DFT results

freestanding Hf₀.₅Zr₀.₅O₂ membrane with (011) faces and 8 cation layers, derived from the monoclinic P21/c polymorph, Hf and Zr planes interleaved one by one, top and bottom faces each gaining 3 O as peroxide per 38 Å² cell
functional: r2SCAN+rVV10
remark: not checked against measurements
interlayer separation Δz between cation planes 1 and 2 (plane 1 on the higher-vacuum-level side): 1.449 angstrom
interlayer separation Δz between cation planes 2 and 3 (plane 1 on the higher-vacuum-level side): 2.150 angstrom
interlayer separation Δz between cation planes 3 and 4 (plane 1 on the higher-vacuum-level side): 1.546 angstrom
interlayer separation Δz between cation planes 4 and 5 (plane 1 on the higher-vacuum-level side): 2.137 angstrom
interlayer separation Δz between cation planes 5 and 6 (plane 1 on the higher-vacuum-level side): 1.571 angstrom
interlayer separation Δz between cation planes 6 and 7 (plane 1 on the higher-vacuum-level side): 2.136 angstrom

free-standing (111)-cut slab of Pbca TiO₂ (brookite) containing 6 layers of metal atoms, clean slab, indexed to a 9.2 × 5.4 × 5.1 Å bulk cell
functional: r2SCAN+rVV10
remark: not checked against measurements
cation sublattice layer spacing L1–L2 (L1 at the surface, both faces averaged): 3.443 angstrom
cation sublattice layer spacing L2–L3 (L1 at the surface, both faces averaged): 3.466 angstrom
cation sublattice layer spacing L3–L4 (L1 at the surface, both faces averaged): 3.452 angstrom